Simulation summary

| crystal | space group | case | method | result |
|---|---|---|---|---|
| AcCuOS | Cmme, orthorhombic | - | r²SCAN+D4 | density 7.28 g/cc; E_hull (compound itself excluded from the hull) 25 meV per atom |
| Th2Te5 | I4/mmm, tetragonal | - | r²SCAN+rVV10 | net spin moment 0.00 μB per atom |
| CaMg2TeO6 | R3, rhombohedral | - | HSE06 hybrid DFT | calculated smallest valence-to-conduction band separation at the same k-point 5.15 eV; calculated band gap including spin-orbit coupling 4.97 eV |
| Hf6CoTe2 | P-62m, hexagonal | wavelength: 633, thickness: 10 | r²SCAN+rVV10 | lowest principal plasma energy 1.35 eV; R(633 nm) 53 %; localised surface plasmon Q factor (−ε1/ε2) for 633 nm light 0.00; CIELAB lightness 76; a* value 1; CIE b* 2 |
| CdIn | P4/mmm, tetragonal | - | r2SCAN meta-GGA | net spin moment 0.00 μB per atom |
| LiMgBN2 | I-4m2, tetragonal | - | r²SCAN, of the electrons alone | refractive index (RI) 1.731; birefringence Δn 0.226 |
| Li2TiVN3 | R3m, rhombohedral | - | r2SCAN meta-GGA | atomic volume 8.7 A^3/atom |
| Li2ZrTl | Fm-3m, cubic | - | r2SCAN meta-GGA | largest atomic magnetic moment 0.61 μ_B; saturation magnetic polarisation Js 0.00 T; spin polarization ratio at the Fermi energy (absolute value) 0.0 %; FM stabilisation energy against the most favourable competing order -38.1 meV per magnetic atom |